Simulation summary

Compound, Symmetry, System, Method, Result
TiRh, "P4/mmm, tetragonal", -, DFT (PBEsol), electronic density of states near the Fermi level (within about 0.2 eV) 1.260 states/eV per atom; average vF 3.625 10⁵ m/s
Pd2InTe, P-6m2, -, hybrid DFT (HSE06), electronic density of states near the Fermi level (within about 0.2 eV) 0.379 states/eV per atom; average vF 6.388 10⁵ m/s; isotropic shear modulus μ (Hill approximation) 30.74 GPa; Hill-averaged Young's modulus 84.14 GPa; elastic modulus C11 134.8 GPa; elastic modulus C12 98.56 GPa
V4Zn4Co, "I4/mmm, tetragonal", -, OFR2, electronic density of states near the Fermi level (within about 0.2 eV) 0.677 states/eV per atom
Nb2Mn, "I4/mmm, tetragonal", -, LDA (VWN), electronic density of states near the Fermi level (within about 0.2 eV) 0.567 states/eV per atom; average vF 5.407 10⁵ m/s
Pb2Cd2SeTe3, "I4/mmm, tetragonal", using the Sn2Cd2SeTe3 cell parameters, DFT-LDA, electronic density of states near the Fermi level (within about 0.2 eV) 0.269 states/eV per atom
Ti4IrNi3, "R-3m, rhombohedral", under biaxial strain of -1.6% in the (0001) plane, hybrid DFT (HSE06), electronic density of states near the Fermi level (within about 0.2 eV) 0.668 states/eV per atom; E_strain 5.152 meV per atom; average of the two in-plane principal stresses (tension taken as positive) -3.947 GPa
TiPt2S2Se4, "P-3m1, trigonal", under biaxial strain of +2% in the (0001) plane, vdW-DF-cx, electronic density of states near the Fermi level (within about 0.2 eV) 0.369 states/eV per atom; E_strain 7.298 meV per atom; average of the two in-plane principal stresses (tension taken as positive) 2.854 GPa
TaMo2, "Fd-3m, cubic", -, WC, electronic density of states near the Fermi level (within about 0.2 eV) 1.083 states/eV per atom
TaRuCoAl, "Pmmm, orthorhombic", -, PBEsol+SOC, electronic density of states near the Fermi level (within about 0.2 eV) 0.644 states/eV per atom; largest local magnetic moment (spin contribution) 0.556 μB; maximum absolute local orbital moment 0.029 μB
Hf4PtPd, "P4/mmm, tetragonal", under biaxial strain of -0.75% in the (001) plane, DFT (r2SCAN), electronic density of states near the Fermi level (within about 0.2 eV) 0.544 states/eV per atom; E_strain 1.243 meV per atom; average of the two in-plane principal stresses (tension taken as positive) -1.355 GPa
InCu5, "P-3m1, trigonal", using the AgCu5 cell parameters, DFT (PBEsol), electronic density of states near the Fermi level (within about 0.2 eV) 0.273 states/eV per atom
Ga3TiSn2N2, "P3m1, trigonal", -, DFT (r2SCAN), electronic density of states near the Fermi level (within about 0.2 eV) 0.349 states/eV per atom